r2SCAN + one-dimensional multiphonon theory with HSE06 coupling gives a Ga(Si)-Ga(Si) pair in c-silicon (M_tot = 0 μ_B at q = 0, M_tot = 1 μ_B at q = -1) (remark: from an extrapolated curve; such values missed their lab check badly, and real capture can be far faster) an electron capture cross section by direct multiphonon emission at 300 K for the defect in charge state 0 of 1.6e-16 cm².